DFT results

formula  symmetry  case  theory  result
RbAuO$_2$  Cmcm  -  WC  formation energy from the elements -0.75 eV/atom
Ba3Ti2O7  Fmm2  at 7.5 GPa  HSE06+BSE  binding energy E$_{bind}$ of the lowest momentum-direct exciton 0.438 eV; first bright exciton energy E$_X$ 3.038 eV; n at 589 nm including e–h interaction 2.366
CaMgSn$_2$O$_6$  Imm2  -  HSEsol+SOC  calculated direct band gap 3.565 eV
Mg$_2$ZrRh$_4$In  P4/mmm  -  DFT (PBEsol)  elastic constant C$_{44}$ 85.79 GPa; Poisson's ratio ν$_H$ in the Hill approximation 0.296; longitudinal wave speed c$_L$ in a polycrystal 5.424 km s⁻¹; shear sound speed (polycrystalline) 2.917 km s⁻¹; Debye characteristic temperature from elastic data 388.2 K